Simulation summary

| Formula | Space group | Case | Theory | Electron affinity χ [eV] |
|---|---|---|---|---|
| Rb2TeAt6 | I4/m | (101) surface, 13.5 Å film | GGA-PBEsol | 4.26 |